Calculated properties

At the r2SCAN meta-GGA level, RuIrCuSi [F-43m] shows an ω_p of 6.00 eV, a root mean square (RMS) electron velocity on the Fermi surface of 3.88 ×10⁵ m/s and a ρ·λ of 6.40 ×10⁻¹⁶ Ω m².

According to r2SCAN+rVV10, TaHS [P-3m1] has an ω_p of 0.89 eV, a root mean square (RMS) electron velocity on the Fermi surface of 1.70 ×10⁵ m/s, a ρ·λ of 134 ×10⁻¹⁶ Ω m², a smallest principal plasma frequency of 0.35 eV, a maximum Drude plasma frequency of 1.06 eV and a product of bulk resistivity and mean free path (ρ_0λ) along the optimal axis of 100 ×10⁻¹⁶ Ω m².